ωB97M-V/SMD//B3LYP-D4 gives the aqueous oxidation of the Si-H bond of Si(OSiH3)3-H (a cluster model of silicon's native oxide) by H2O2 (explicit solvation by 3 extra waters, 1 molar etchant, oxidation in more than one elementary step) (remark: this method missed its lab check) an electronic part (gas phase) of the Gibbs activation barrier at 25 °C of 48.1 kJ/mol, an implicit-solvent correction to the activation free energy at 25 °C of 24.0 kJ/mol, a zero-point correction to the Gibbs free energy barrier at 25 °C of -2.2 kJ/mol, a thermal enthalpy component of the free energy barrier at 25 °C of -3.2 kJ/mol and a ΔG‡ − ΔH‡ at 25 °C (entropic term, −TΔS‡) of 62.1 kJ/mol.
ωB97M-V/SMD//B3LYP-D4 gives aqueous-phase Si–Ge bond scission in the SiGe cluster model SiH2(GeH3)-GeH3 by HO2⁻ without O–O cleavage in the anion (3 additional explicit H₂O, etchant at 1 mol L⁻¹, associative reaction path) (remark: this method missed its lab check; ωB97M-V's barriers for Ge and SiGe are far above those from measured etch rates) an electronic part (gas phase) of the Gibbs activation barrier at 25 °C of -77.5 kJ/mol, an implicit-solvent correction to the activation free energy at 25 °C of 77.2 kJ/mol, a zero-point correction to the Gibbs free energy barrier at 25 °C of -10.0 kJ/mol, a thermal enthalpy component of the free energy barrier at 25 °C of 2.6 kJ/mol and a ΔG‡ − ΔH‡ at 25 °C (entropic term, −TΔS‡) of 44.4 kJ/mol.
ωB97M-V/SMD//B3LYP-D4 gives the aqueous cleavage of the Si-O bond of C6H18O3Si3 (SMILES C[Si]1(C)O[Si](C)(C)[O:2][Si:1](C)(C)O1, between its mapped atoms) by acid hydrolysis with H3O⁺ (3 further explicit waters, etchant at 1 mol/L, associative path) (remark: this method missed its lab check; probably too high, as the hydronium must stay beside the bond) an electronic part (gas phase) of the Gibbs activation barrier at 25 °C of -18.4 kJ/mol, an implicit-solvent correction to the activation free energy at 25 °C of 45.5 kJ/mol, a zero-point correction to the Gibbs free energy barrier at 25 °C of 7.8 kJ/mol, a thermal enthalpy component of the free energy barrier at 25 °C of 0.1 kJ/mol and a ΔG‡ − ΔH‡ at 25 °C (entropic term, −TΔS‡) of 55.7 kJ/mol.
ωB97M-V/SMD//B3LYP-D4 predicts that the aqueous cleavage of the Si-Si bond of SiH(OH)-SiH2 in the ring SiH(OH)(SiH2)3 (a cluster model of amorphous silicon) by HF (3 further explicit waters, etchant at 1 mol/L, associative path) (remark: this method missed its lab check) has an electronic part (gas phase) of the Gibbs activation barrier at 25 °C of 15.6 kJ/mol, an implicit-solvent correction to the activation free energy at 25 °C of -13.8 kJ/mol, a zero-point correction to the Gibbs free energy barrier at 25 °C of 3.4 kJ/mol, a thermal enthalpy component of the free energy barrier at 25 °C of 0.8 kJ/mol and a ΔG‡ − ΔH‡ at 25 °C (entropic term, −TΔS‡) of 48.6 kJ/mol.
ωB97M-V/SMD//B3LYP-D4 gives the aqueous cleavage of the Ti-O bond of Ti(OH)3-OTi(OH)3 (a cluster model of TiO2) by HF2⁻ with NH4⁺ (3 further explicit waters, etchant at 1 mol/L, its parts already together, a path on which the metal first binds the new group) (remark: this method missed its lab check; the metal has fewer neighbors than in many solids, so may react far more easily than its film; the metal may hold too few waters; ωB97M-V's barriers on metals are below measured ones; forms with a further bridge, which can be much lower, were left out) an electronic part (gas phase) of the Gibbs activation barrier at 25 °C of 21.5 kJ/mol, an implicit-solvent correction to the activation free energy at 25 °C of 37.6 kJ/mol, a zero-point correction to the Gibbs free energy barrier at 25 °C of -6.8 kJ/mol, a thermal enthalpy component of the free energy barrier at 25 °C of -1.2 kJ/mol and a ΔG‡ − ΔH‡ at 25 °C (entropic term, −TΔS‡) of 2.1 kJ/mol.
ωB97M-V/SMD//B3LYP-D4 gives the aqueous cleavage of the Ga-O bond of Ga(OH)2(H2O)-OSn(OH)3 (a cluster model of an oxide of In, Ga, Zn or Sn, such as IGZO or ITO) by oxalic acid (3 added explicit waters, c(etchant) = 1 mol/L, via initial addition of the new group to the metal) (remark: this method missed its lab check; the metal has fewer neighbors than in many solids, so may react far more easily than its film; the metal may hold too few waters; ωB97M-V's barriers on metals are below measured ones; forms with a further bridge, which can be much lower, were left out) an electronic part (gas phase) of the Gibbs activation barrier at 25 °C of -16.2 kJ/mol, an implicit-solvent correction to the activation free energy at 25 °C of 74.9 kJ/mol, a zero-point correction to the Gibbs free energy barrier at 25 °C of 1.2 kJ/mol, a thermal enthalpy component of the free energy barrier at 25 °C of -1.7 kJ/mol and a ΔG‡ − ΔH‡ at 25 °C (entropic term, −TΔS‡) of 3.0 kJ/mol.
ωB97M-V/SMD//B3LYP-D4 gives aqueous-phase Ge–H bond breaking by the OH⁻ ion in GeH(GeH3)2-H (a molecular model of germanium) (with 6 extra water molecules treated explicitly, 1 mol L⁻¹ etchant, direct pathway involving no adduct) (remark: this method missed its lab check; ωB97M-V's barriers for Ge and SiGe are far above those from measured etch rates) an electronic part (gas phase) of the Gibbs activation barrier at 25 °C of 35.3 kJ/mol, an implicit-solvent correction to the activation free energy at 25 °C of 35.9 kJ/mol, a zero-point correction to the Gibbs free energy barrier at 25 °C of -4.0 kJ/mol, a thermal enthalpy component of the free energy barrier at 25 °C of 1.1 kJ/mol and a ΔG‡ − ΔH‡ at 25 °C (entropic term, −TΔS‡) of 48.7 kJ/mol.
ωB97M-V/SMD//B3LYP-D4 gives the aqueous cleavage of the Si-Si bond of Si(OH)-Si under the dimer of a nine-atom cage cut from Si(100) and capped with H (a cluster model of silicon) by F⁻ (3 additional explicit H₂O, etchant at 1 mol L⁻¹, associative reaction path) (remark: this method missed its lab check) an electronic part (gas phase) of the Gibbs activation barrier at 25 °C of -111.9 kJ/mol, an implicit-solvent correction to the activation free energy at 25 °C of 107.7 kJ/mol, a zero-point correction to the Gibbs free energy barrier at 25 °C of -4.5 kJ/mol, a thermal enthalpy component of the free energy barrier at 25 °C of -1.4 kJ/mol and a ΔG‡ − ΔH‡ at 25 °C (entropic term, −TΔS‡) of 58.8 kJ/mol.
ωB97M-V/SMD//B3LYP-D4 predicts that Ta–O bond cleavage in TaO(OH)2-OTaO(OH)2 (Ta2O5 cluster model) by HO2⁻ in aqueous solution with the anion's O–O bond left intact (3 added explicit waters, c(etchant) = 1 mol/L, via initial addition of the new group to the metal) (remark: this method missed its lab check; rough, as its top isn't a saddle; the metal has fewer neighbors than in many solids, so may react far more easily than its film; the metal may hold too few waters; ωB97M-V's barriers on metals are below measured ones; forms with a further bridge, which can be much lower, were left out) has an electronic part (gas phase) of the Gibbs activation barrier at 25 °C of 57.2 kJ/mol, an implicit-solvent correction to the activation free energy at 25 °C of 23.6 kJ/mol, a zero-point correction to the Gibbs free energy barrier at 25 °C of -11.1 kJ/mol, a thermal enthalpy component of the free energy barrier at 25 °C of 2.3 kJ/mol and a ΔG‡ − ΔH‡ at 25 °C (entropic term, −TΔS‡) of -6.6 kJ/mol.
ωB97M-V/SMD//B3LYP-D4 gives the cleavage of the Mo–O bond by aqueous OH⁻ in the MoO2(OH)-OMoO2OH cluster model of MoO3 (with 3 extra water molecules treated explicitly, 1 mol L⁻¹ etchant, via hydrolysis) (remark: this method missed its lab check; the metal has fewer neighbors than in many solids, so may react far more easily than its film; the metal may hold too few waters; ωB97M-V's barriers on metals are below measured ones; forms with a further bridge, which can be much lower, were left out) an electronic part (gas phase) of the Gibbs activation barrier at 25 °C of 28.5 kJ/mol, an implicit-solvent correction to the activation free energy at 25 °C of 9.5 kJ/mol, a zero-point correction to the Gibbs free energy barrier at 25 °C of -11.3 kJ/mol, a thermal enthalpy component of the free energy barrier at 25 °C of 1.9 kJ/mol and a ΔG‡ − ΔH‡ at 25 °C (entropic term, −TΔS‡) of -4.0 kJ/mol.
ωB97M-V/SMD//B3LYP-D4 predicts that the aqueous cleavage of the Si-O bond of Si(OSiH3)2(CH3)-OSiH3 (a cluster model of a low-k organosilicate) by H2O2 (keeping its O-O bond) (3 additional explicit H₂O, etchant at 1 mol L⁻¹, associative reaction path) (remark: this method missed its lab check) has an electronic part (gas phase) of the Gibbs activation barrier at 25 °C of -16.3 kJ/mol, an implicit-solvent correction to the activation free energy at 25 °C of 48.0 kJ/mol, a zero-point correction to the Gibbs free energy barrier at 25 °C of 13.3 kJ/mol, a thermal enthalpy component of the free energy barrier at 25 °C of -7.4 kJ/mol and a ΔG‡ − ΔH‡ at 25 °C (entropic term, −TΔS‡) of 73.2 kJ/mol.
ωB97M-V/SMD//B3LYP-D4 gives the aqueous cleavage of the Si-O bond of Si(OSi(OH)3)F2-OSi(OH)3 (a cluster model of SiO2) by HF (3 additional explicit H₂O, etchant at 1 mol L⁻¹, associative reaction path) (remark: this method missed its lab check) an electronic part (gas phase) of the Gibbs activation barrier at 25 °C of 2.6 kJ/mol, an implicit-solvent correction to the activation free energy at 25 °C of -34.4 kJ/mol, a zero-point correction to the Gibbs free energy barrier at 25 °C of 8.7 kJ/mol, a thermal enthalpy component of the free energy barrier at 25 °C of -4.3 kJ/mol and a ΔG‡ − ΔH‡ at 25 °C (entropic term, −TΔS‡) of 63.5 kJ/mol.
ωB97M-V/SMD//B3LYP-D4 predicts that the reaction of HF2⁻ with the SiGe oxide model cluster Si(OH)3-OGe(OH)3 in water that breaks the Si–O bond (3 additional explicit H₂O, etchant at 1 mol L⁻¹, associative reaction path) (remark: this method missed its lab check) has an electronic part (gas phase) of the Gibbs activation barrier at 25 °C of -149.8 kJ/mol, an implicit-solvent correction to the activation free energy at 25 °C of 106.6 kJ/mol, a zero-point correction to the Gibbs free energy barrier at 25 °C of 19.3 kJ/mol, a thermal enthalpy component of the free energy barrier at 25 °C of -8.2 kJ/mol and a ΔG‡ − ΔH‡ at 25 °C (entropic term, −TΔS‡) of 74.7 kJ/mol.
ωB97M-V/SMD//B3LYP-D4 predicts that the aqueous Si-Si cleavage reaction between NH3 and the Si(SiH3)(OH)2-SiH3 cluster model of silicon (3 additional explicit H₂O, etchant at 1 mol L⁻¹, associative reaction path) (remark: this method missed its lab check) has an electronic part (gas phase) of the Gibbs activation barrier at 25 °C of 45.3 kJ/mol, an implicit-solvent correction to the activation free energy at 25 °C of -21.9 kJ/mol, a zero-point correction to the Gibbs free energy barrier at 25 °C of 11.3 kJ/mol, a thermal enthalpy component of the free energy barrier at 25 °C of -3.7 kJ/mol and a ΔG‡ − ΔH‡ at 25 °C (entropic term, −TΔS‡) of 58.9 kJ/mol.
ωB97M-V/SMD//B3LYP-D4 predicts that the cleavage of the Si–Sn bond by aqueous OH⁻ in the SiH2(OH)-SnH3 cluster model of SiGeSn (3 additional explicit H₂O, etchant at 1 mol L⁻¹, associative reaction path) (remark: this method missed its lab check) has an electronic part (gas phase) of the Gibbs activation barrier at 25 °C of 34.1 kJ/mol, an implicit-solvent correction to the activation free energy at 25 °C of 9.5 kJ/mol, a zero-point correction to the Gibbs free energy barrier at 25 °C of -0.3 kJ/mol, a thermal enthalpy component of the free energy barrier at 25 °C of -4.6 kJ/mol and a ΔG‡ − ΔH‡ at 25 °C (entropic term, −TΔS‡) of 14.3 kJ/mol.
ωB97M-V/SMD//B3LYP-D4 predicts that H2PO4⁻-promoted Si–O bond hydrolysis of the SiO2 cluster model Si(OH)3-OSiH3 in water (3 additional explicit H₂O, etchant at 1 mol L⁻¹, associative reaction path) (remark: this method missed its lab check) has an electronic part (gas phase) of the Gibbs activation barrier at 25 °C of -39.3 kJ/mol, an implicit-solvent correction to the activation free energy at 25 °C of 49.0 kJ/mol, a zero-point correction to the Gibbs free energy barrier at 25 °C of -4.6 kJ/mol, a thermal enthalpy component of the free energy barrier at 25 °C of 0.6 kJ/mol and a ΔG‡ − ΔH‡ at 25 °C (entropic term, −TΔS‡) of 51.5 kJ/mol.
ωB97M-V/SMD//B3LYP-D4 gives the reaction of the SiO2 model cluster Si(OSiH3)2(OH)-OSiH3 with HF2⁻ and NH4⁺ in water that breaks the Si–O bond (1 M pre-complexed etchant, +3 explicit H2O, associative route) (remark: this method missed its lab check) an electronic part (gas phase) of the Gibbs activation barrier at 25 °C of -37.8 kJ/mol, an implicit-solvent correction to the activation free energy at 25 °C of 16.4 kJ/mol, a zero-point correction to the Gibbs free energy barrier at 25 °C of 14.4 kJ/mol, a thermal enthalpy component of the free energy barrier at 25 °C of -4.8 kJ/mol and a ΔG‡ − ΔH‡ at 25 °C (entropic term, −TΔS‡) of 67.9 kJ/mol.
ωB97M-V/SMD//B3LYP-D4 gives Si-Si bond cleavage in Si(OH)3-SiH3 (a cluster model of silicon) by F⁻ in aqueous solution (4 additional explicit H₂O, etchant at 1 mol L⁻¹, associative reaction path) (remark: this method missed its lab check) an electronic part (gas phase) of the Gibbs activation barrier at 25 °C of -117.3 kJ/mol, an implicit-solvent correction to the activation free energy at 25 °C of 93.5 kJ/mol, a zero-point correction to the Gibbs free energy barrier at 25 °C of 9.3 kJ/mol, a thermal enthalpy component of the free energy barrier at 25 °C of -2.2 kJ/mol and a ΔG‡ − ΔH‡ at 25 °C (entropic term, −TΔS‡) of 57.7 kJ/mol.
ωB97M-V/SMD//B3LYP-D4 predicts that attack by H2O2, with retention of its O–O bond, that ruptures the Si–O bond of a Si(OSiH3)F2-OSiH3 cluster representing SiO2 in aqueous medium (3 additional explicit H₂O, etchant at 1 mol L⁻¹, associative reaction path) (remark: this method missed its lab check) has an electronic part (gas phase) of the Gibbs activation barrier at 25 °C of 15.2 kJ/mol, an implicit-solvent correction to the activation free energy at 25 °C of -2.4 kJ/mol, a zero-point correction to the Gibbs free energy barrier at 25 °C of 3.0 kJ/mol, a thermal enthalpy component of the free energy barrier at 25 °C of -0.7 kJ/mol and a ΔG‡ − ΔH‡ at 25 °C (entropic term, −TΔS‡) of 57.7 kJ/mol.
ωB97M-V/SMD//B3LYP-D4 predicts that H3PO4-induced Nb–N bond rupture in the oxidized niobium nitride surface model NbO(OH)2-NHNbO(OH)2 under aqueous conditions (3 added explicit waters, c(etchant) = 1 mol/L, via initial addition of the new group to the metal) (remark: this method missed its lab check; another path, with a much lower barrier, may be taken instead; the metal has fewer neighbors than in many solids, so may react far more easily than its film; the metal may hold too few waters; ωB97M-V's barriers on metals are below measured ones; forms with a further bridge, which can be much lower, were left out) has an electronic part (gas phase) of the Gibbs activation barrier at 25 °C of 183.7 kJ/mol, an implicit-solvent correction to the activation free energy at 25 °C of -170.6 kJ/mol, a zero-point correction to the Gibbs free energy barrier at 25 °C of 3.4 kJ/mol, a thermal enthalpy component of the free energy barrier at 25 °C of -1.4 kJ/mol and a ΔG‡ − ΔH‡ at 25 °C (entropic term, −TΔS‡) of 3.2 kJ/mol.
ωB97M-V/SMD//B3LYP-D4 predicts that the aqueous InCl2(H2O)-PH2 + H3PO4 reaction (In–P cleavage, InP cluster model) (3 added explicit waters, c(etchant) = 1 mol/L, via initial addition of the new group to the metal) (remark: this method missed its lab check; the metal has fewer neighbors than in many solids, so may react far more easily than its film; the metal may hold too few waters; ωB97M-V's barriers on metals are below measured ones) has an electronic part (gas phase) of the Gibbs activation barrier at 25 °C of 109.3 kJ/mol, an implicit-solvent correction to the activation free energy at 25 °C of -42.8 kJ/mol, a zero-point correction to the Gibbs free energy barrier at 25 °C of -8.1 kJ/mol, a thermal enthalpy component of the free energy barrier at 25 °C of -2.2 kJ/mol and a ΔG‡ − ΔH‡ at 25 °C (entropic term, −TΔS‡) of 3.7 kJ/mol.
ωB97M-V/SMD//B3LYP-D4 gives the Si-N cleavage reaction in the SiN_x wet etch by aqueous H3PO4 (model cluster Si(OH)3-NHSi(OH)3) (3 additional explicit H₂O, etchant at 1 mol L⁻¹, associative reaction path) (remark: this method missed its lab check; ωB97M-V's Si-N barriers are far below those from measured etch rates) an electronic part (gas phase) of the Gibbs activation barrier at 25 °C of -161.8 kJ/mol, an implicit-solvent correction to the activation free energy at 25 °C of 104.3 kJ/mol, a zero-point correction to the Gibbs free energy barrier at 25 °C of 22.6 kJ/mol, a thermal enthalpy component of the free energy barrier at 25 °C of -10.0 kJ/mol and a ΔG‡ − ΔH‡ at 25 °C (entropic term, −TΔS‡) of 79.1 kJ/mol.
ωB97M-V/SMD//B3LYP-D4 gives HF-assisted hydrolysis of the Si–N bond in the silicon nitride cluster model Si(NHSiH3)2(OH)-NHSiH3 in aqueous solution (3 additional explicit H₂O, etchant at 1 mol L⁻¹, associative reaction path) (remark: this method missed its lab check; ωB97M-V's Si-N barriers are far below those from measured etch rates) an electronic part (gas phase) of the Gibbs activation barrier at 25 °C of 31.0 kJ/mol, an implicit-solvent correction to the activation free energy at 25 °C of -46.0 kJ/mol, a zero-point correction to the Gibbs free energy barrier at 25 °C of 17.3 kJ/mol, a thermal enthalpy component of the free energy barrier at 25 °C of -2.2 kJ/mol and a ΔG‡ − ΔH‡ at 25 °C (entropic term, −TΔS‡) of 61.3 kJ/mol.
ωB97M-V/SMD//B3LYP-D4 gives the reaction of the F⁻ anion with the silicon nitride model compound Si(NHSiH3)(NH2)2-NH2 to break the Si–N bond under aqueous conditions (3 additional explicit H₂O, etchant at 1 mol L⁻¹, associative reaction path) (remark: this method missed its lab check; ωB97M-V's Si-N barriers are far below those from measured etch rates) an electronic part (gas phase) of the Gibbs activation barrier at 25 °C of -49.9 kJ/mol, an implicit-solvent correction to the activation free energy at 25 °C of 42.6 kJ/mol, a zero-point correction to the Gibbs free energy barrier at 25 °C of 15.5 kJ/mol, a thermal enthalpy component of the free energy barrier at 25 °C of -6.1 kJ/mol and a ΔG‡ − ΔH‡ at 25 °C (entropic term, −TΔS‡) of 67.7 kJ/mol.
ωB97M-V/SMD//B3LYP-D4 gives the aqueous oxidation of the Si-Si bond of Si(SiH3)(PH2)(OH)-SiH3 (a cluster model of silicon with phosphorus) by HO2⁻ (3 further explicit waters, etchant at 1 mol/L, multistep oxidation) (remark: this method missed its lab check) an electronic part (gas phase) of the Gibbs activation barrier at 25 °C of -5.2 kJ/mol, an implicit-solvent correction to the activation free energy at 25 °C of 32.8 kJ/mol, a zero-point correction to the Gibbs free energy barrier at 25 °C of 0.6 kJ/mol, a thermal enthalpy component of the free energy barrier at 25 °C of -3.8 kJ/mol and a ΔG‡ − ΔH‡ at 25 °C (entropic term, −TΔS‡) of 11.9 kJ/mol.
ωB97M-V/SMD//B3LYP-D4 gives the Si(GeH3)(OH)2-GeH3 + H2SO5 reaction in water (Si–Ge bond oxidation, cluster model of SiGe) (3 additional explicit water molecules, 1 M preassociated etchant, single-step oxidation) (remark: this method missed its lab check; a structure keeps a stray imaginary mode; ωB97M-V's barriers for Ge and SiGe are far above those from measured etch rates) an electronic part (gas phase) of the Gibbs activation barrier at 25 °C of 20.7 kJ/mol, an implicit-solvent correction to the activation free energy at 25 °C of 23.1 kJ/mol, a zero-point correction to the Gibbs free energy barrier at 25 °C of -1.2 kJ/mol, a thermal enthalpy component of the free energy barrier at 25 °C of 0.4 kJ/mol and a ΔG‡ − ΔH‡ at 25 °C (entropic term, −TΔS‡) of 54.6 kJ/mol.
ωB97M-V/SMD//B3LYP-D4 gives the GeF3-SnH3 + H2O2 reaction in water (Ge–Sn bond oxidation, cluster model of GeSn) (explicit solvation by 3 extra waters, 1 molar etchant, oxidation in more than one elementary step) (remark: this method missed its lab check) an electronic part (gas phase) of the Gibbs activation barrier at 25 °C of 150.3 kJ/mol, an implicit-solvent correction to the activation free energy at 25 °C of -40.6 kJ/mol, a zero-point correction to the Gibbs free energy barrier at 25 °C of -13.1 kJ/mol, a thermal enthalpy component of the free energy barrier at 25 °C of 0.5 kJ/mol and a ΔG‡ − ΔH‡ at 25 °C (entropic term, −TΔS‡) of -1.3 kJ/mol.
ωB97M-V/SMD//B3LYP-D4 predicts that Ge-H bond scission by NH3 in GeH(GeH3)2-H (a Ge model cluster) in water (with 3 extra water molecules treated explicitly, 1 mol L⁻¹ etchant, direct pathway involving no adduct) (remark: this method missed its lab check; ωB97M-V's barriers for Ge and SiGe are far above those from measured etch rates) has an electronic part (gas phase) of the Gibbs activation barrier at 25 °C of 174.4 kJ/mol, an implicit-solvent correction to the activation free energy at 25 °C of -48.4 kJ/mol, a zero-point correction to the Gibbs free energy barrier at 25 °C of -7.8 kJ/mol, a thermal enthalpy component of the free energy barrier at 25 °C of -2.2 kJ/mol and a ΔG‡ − ΔH‡ at 25 °C (entropic term, −TΔS‡) of 58.3 kJ/mol.
ωB97M-V/SMD//B3LYP-D4 gives the aqueous-phase attack of the HF2⁻ ion that cleaves the Si–N bond of Si(NH2)2(OH)-N(SiH3)2 (a cluster representing silicon nitride) (3 additional explicit H₂O, etchant at 1 mol L⁻¹, associative reaction path) (remark: this method missed its lab check; probably overstates the barrier, as another protonated group would leave first; ωB97M-V's Si-N barriers are far below those from measured etch rates) an electronic part (gas phase) of the Gibbs activation barrier at 25 °C of 41.7 kJ/mol, an implicit-solvent correction to the activation free energy at 25 °C of 33.2 kJ/mol, a zero-point correction to the Gibbs free energy barrier at 25 °C of -14.3 kJ/mol, a thermal enthalpy component of the free energy barrier at 25 °C of 0.1 kJ/mol and a ΔG‡ − ΔH‡ at 25 °C (entropic term, −TΔS‡) of 0.7 kJ/mol.
ωB97M-V/SMD//B3LYP-D4 gives the aqueous cleavage of the Si-O bond of Si(OH)3-OSiH3 (a cluster model of SiO2) by HF with acetic acid (3 further explicit waters, etchant at 1 mol/L, its parts already together, associative path) (remark: this method missed its lab check) an electronic part (gas phase) of the Gibbs activation barrier at 25 °C of -34.1 kJ/mol, an implicit-solvent correction to the activation free energy at 25 °C of 10.1 kJ/mol, a zero-point correction to the Gibbs free energy barrier at 25 °C of 12.4 kJ/mol, a thermal enthalpy component of the free energy barrier at 25 °C of -3.4 kJ/mol and a ΔG‡ − ΔH‡ at 25 °C (entropic term, −TΔS‡) of 61.3 kJ/mol.
ωB97M-V/SMD//B3LYP-D4 predicts that the aqueous cleavage of the Si-Si bond of SiH(OSiH3)(SiH3)-SiH3 (a cluster model of silicon's native oxide) by HF (3 further explicit waters, etchant at 1 mol/L, associative path) (remark: this method missed its lab check) has an electronic part (gas phase) of the Gibbs activation barrier at 25 °C of 92.1 kJ/mol, an implicit-solvent correction to the activation free energy at 25 °C of -54.2 kJ/mol, a zero-point correction to the Gibbs free energy barrier at 25 °C of -4.0 kJ/mol, a thermal enthalpy component of the free energy barrier at 25 °C of -0.1 kJ/mol and a ΔG‡ − ΔH‡ at 25 °C (entropic term, −TΔS‡) of 52.6 kJ/mol.
ωB97M-V/SMD//B3LYP-D4 gives the aqueous cleavage of the B-O bond of B(OH)2-OPO(OH)2 (a cluster model of borophosphosilicate glass) by water (associative pathway in pure water, 3 extra explicit H2O) (remark: this method missed its lab check) an electronic part (gas phase) of the Gibbs activation barrier at 25 °C of 109.3 kJ/mol, an implicit-solvent correction to the activation free energy at 25 °C of -94.6 kJ/mol, a zero-point correction to the Gibbs free energy barrier at 25 °C of 1.7 kJ/mol, a thermal enthalpy component of the free energy barrier at 25 °C of -1.8 kJ/mol and a ΔG‡ − ΔH‡ at 25 °C (entropic term, −TΔS‡) of 5.9 kJ/mol.